{"compound": "a-InGaZnO4 (cooling rate 3 K/ps)", "system": "O atom (bonded to 1 In, 1 Ga and 2 Zn; 3.72 Å from the defect) at an O vacancy (charge 0; the missing O was bonded to 1 In, 1 Ga and 1 Zn; nearest metals In at 1.7 Å, Zn at 2.0 Å, Ga at 2.1 Å, Zn at 2.8 Å and Ga at 3.1 Å)", "method": "LAK on r2SCAN geometries", "remark": "such values missed their lab check; a learned potential made the glass; it may ionize in a larger cell", "¹⁷O QCC (C_Q) [MHz]": 1.04}